Formula	Functional	Remark	Specific resistance [fΩ m²]	Mean electron reflection probability [%]	Landauer conductance per area [×10¹⁵ S/m²]
the Σ53 (6-41)[11-2] symmetric tilt grain boundary in fcc Ir	PBEsol + spin-orbit coupling + Landauer transport	the same calculation in r2SCAN missed its lab check	0.566	52.3	0.9244